Formula, Case, Theory, Remark, "Core-level Zn 2p3/2 binding energy (from the vacuum level of the adsorbate-free surface, calibrated to one measured line) [eV]"
a-InGaZnO₄ with OH coverage of 6.9 nm⁻², "Zn atom (in C2H5Zn; bonded to C, and to 2 O of the surface) of the adsorbed product of the step O-H* + ZnEt2 → O-ZnEt* + C2H6, surface coverage 0.86 nm⁻²", r2SCAN ΔSCF on r2SCAN+rVV10 geometries, "its lab check passed, but had no case like this; one small patch, and a learned potential made the glass; the surface is metastable, as it has a lower form; its calibration, in a metal, may not carry over; the product may have lower forms", 1026.87